- Ca2Pt4ZnGa3 (P-4m2): r²SCAN elastic modulus c11 144 GPa, elastic modulus c12 96.9 GPa, elastic modulus c13 104 GPa, elastic modulus c33 174 GPa, elastic modulus c44 37.0 GPa, elastic modulus c66 48.7 GPa